Simulation summary

Formula & Symmetry & System & Theory & ε$_{zz}$ (z normal to the (110) plane) [%] \\
\hline
Sr$_2$TiNbO$_6$ & P4/mmm & (110) biaxial strain, ε = -1.2% & GGA-PBEsol & 0.691 \\